First-principles data

DFT (PBE) gives BeGeCTe in I212121 (remark: doubtful: it includes the strain energy of another functional's geometry) an energy of formation of 0.43 eV/atom. PET-OMat-S (machine-learned potential) predicts that ZrTi7N8 in C2/m has an energy of formation of -1.76 eV/atom. PET-OMat-S (machine-learned potential) gives a nanosheet of TaSnS₄ an energy of formation of -0.69 eV/atom. rev-vdW-DF2 predicts that SnZnS2 in P-6m2 has an energy of formation of -0.52 eV/atom. DFT (LDA) predicts that rhombohedral Y₂Pd₂SiTe in R3m, no. 160 (remark: doubtful: it includes the strain energy of another functional's geometry) has an energy of formation of -1.02 eV/atom. DFT (PBEsol) predicts that orthorhombic Sr₄AuInN₂ in Amm2, no. 38 has an energy of formation of -0.60 eV/atom. DFT (r2SCAN) gives tetragonal FeIr₃Ni₃Ge in P4mm, no. 99 (remark: not the ground state; doubtful: it includes the strain energy of another functional's geometry) an energy of formation of -0.08 eV/atom. DFT (PBEsol) predicts that tetragonal MoCoAl₂ in P4/mmm, no. 123 has an energy of formation of -0.33 eV/atom. DFT (PBEsol) predicts that orthorhombic WMoSe₆ in Pmma, no. 51 (remark: doubtful: it relaxed to a cell whose proportions differ from the given one's by over 8%) has an energy of formation of 0.25 eV/atom. DFT (PBE) predicts that In3Al2NSb4 in R3m has an energy of formation of 0.14 eV/atom. DFT (PBE) predicts that hexagonal Ti₄InAlO₂ in P6̄m2, no. 187 has an energy of formation of -1.38 eV/atom. PET-OMat-S (machine-learned potential) gives orthorhombic Hg₂BeTe₃ in Imm2, no. 44 an energy of formation of -0.20 eV/atom. DFT (PBE) gives Sn4PbGe3 in P3m1 an energy of formation of 0.10 eV/atom. DFT (PBE) predicts that monoclinic CaSn₂CdO₄ in Pm, no. 6 has an energy of formation of -1.43 eV/atom. rVV10 gives trigonal GeBi₃SbSe₇ in P3m1, no. 156 an energy of formation of -0.33 eV/atom. WC gives cubic diindium sulfide in Pn3̄m, no. 224 an energy of formation of 0.44 eV/atom. DFT (r2SCAN) predicts that hexagonal Hf₃Zr₅N₈ in P6̄m2, no. 187 (12% unlike-species pairs, P6̄m2 ordering) has an energy of formation of -1.95 eV/atom. r²SCAN+rVV10 predicts that trigonal SnPb₂SeTe₂ in P3m1, no. 156 (remark: doubtful: it includes the strain energy of another functional's geometry) has an energy of formation of -0.48 eV/atom. DFT (LDA) gives tetragonal ZrNb₄N₅ in I4/mmm, no. 139 an energy of formation of -1.58 eV/atom. rev-vdW-DF2 predicts that trigonal Sn₃CdO₄ in P3m1, no. 156 has an energy of formation of -1.23 eV/atom. PBE+D3 gives monoclinic Hg₂ZnS₃ in C2, no. 5 (remark: doubtful: it includes the strain energy of another functional's geometry) an energy of formation of -0.38 eV/atom. DFT (PBE) gives Ca2Sc2O5 in Ima2 an energy of formation of -3.21 eV/atom. MACE-MPA-0 (machine-learned potential) gives monoclinic Zn₂HgS₂Se in Cm, no. 8 an energy of formation of -0.56 eV/atom. optB88-vdW predicts that monoclinic TiSn₃S₅Se₃ in Pm, no. 6 has an energy of formation of -0.63 eV/atom.